According to r2SCAN+rVV10, a shorted capacitor of tetragonal (P4mm) BaTiO3 (001) between Al(001) electrodes (16 cation planes thick, ending in TiO2 below and BaO above, fcc Al strained to fit the film, started as one domain, polarized toward the top interface, polarity named as it started, at the interface that the polarization points away from) (remark: not checked against measurements; the film split into two opposed domains, so its polarization and field are only means; an electrode reconstructed) has an areal density of contacts from the film's O to the electrode's Al of 12.7 per nm², a shortest length of contacts from the film's O to the electrode's Al of 1.88 Å, a mean length of contacts from the film's O to the electrode's Al of 1.88 Å, an areal density of contacts from the film's Ti to the electrode's Al of 25.4 per nm², a shortest length of contacts from the film's Ti to the electrode's Al of 2.90 Å and a mean length of contacts from the film's Ti to the electrode's Al of 2.90 Å.